DFT results

Calculations on a free-standing (101) film of 6 cation layers cut from tetragonal (P42/nmc) HfO2 (indexed on a 3.6 × 3.6 × 5.2 Å cell, bare, doped with 2 Sm for Hf and 1 O vacancy per 45 Å² cell, dopants in the second cation layer) with r2SCAN+rVV10 (remark: not checked against measurements; the doped film is only metastable) yield an effective coordination number averaged over Sm sites of 7.6, an average Sm–ligand distance in the first coordination shell of 2.364 angstrom, a mean Bader charge qB of samarium of 2.15 e, a d_min(Sm–Sm) of 3.58 angstrom, a distance from the O vacancy to the nearest Sm atom of 4.01 angstrom and a mean change of the bond vectors well away from the dopants of 0.04 angstrom.